crystal  system  functional  remark  result
H loss from BH2N(C(CH3)(NCH3))(CH3)* to give BHN(C(CH3)(NCH3))(CH3)* + H* on the Ru(0001) facet  -  rev-vdW-DF2  this method missed its lab check; a lower, chelated state may have been missed  ETS − EIS, with the adsorbed reactant as initial state 0.16 eV
breakdown of Al(CH3)3 already adsorbed on rhodium (100) into Al(CH3)2* and CH3*  -  RPBE//rev-vdW-DF2  it probably has a faster way to split  ETS − EIS, with the adsorbed reactant as initial state 0.00 eV; transition-state energy relative to the gas-phase reactant -0.78 eV
the reaction Mo(acac)3* → Mo(acac)2* + acac* on Mo(110) precovered with 4.6 CH3 per nm²  1.75 nm² cell, acac: acetylacetonate  r²SCAN+rVV10//rev-vdW-DF2  the same calculation in rev-vdW-DF2 missed its lab check on clean surfaces' barriers  ETS − EIS, with the adsorbed reactant as initial state 1.56 eV
the reaction CCHCHC(C)C* → CCHCHCC* + C* on Ir(211) precovered with 3.7 O per nm²  1.09 nm² cell  optB88-vdW//rev-vdW-DF2  the same calculation in rev-vdW-DF2 missed its lab check on clean surfaces' barriers; the layer rearranges into a higher form than its reference, and a lower one may exist  ETS − EIS, with the adsorbed reactant as initial state 1.46 eV; reverse reaction barrier with respect to separately adsorbed products 1.45 eV; transition-state energy relative to that on the clean surface, both referenced to the gas phase 1.48 eV